Calculated properties

Crystal; Symmetry; Method; Remark; E_form [eV atom⁻¹]
tetragonal Ta2Ti5; I4/mmm, tetragonal; r2SCAN; -; 0.10
tetragonal WNi2Ag; P4/mmm, tetragonal; r2SCAN+rVV10; -; 0.15
tetragonal AgZnSbO4; I-4, tetragonal; MACE-MPA-0 (machine-learned potential); -; -1.15
LiBrF2; R-3m; PET-MAD-S 1.6 (machine-learned potential); -; -1.79
monoclinic Sc2Nb2O7; C2/m, monoclinic; SOGGA; -; -2.94
monoclinic Au2AgPdIn2; C2, monoclinic; LDA; doubtful: it includes the strain energy of another functional's geometry; -0.20
rhombohedral K2Na2HgAs2; R-3m, rhombohedral; PET-MAD-S 1.6 (machine-learned potential); -; -0.52
Nb2Se5; C2/c; PET-OMat-S (machine-learned potential); -; -0.51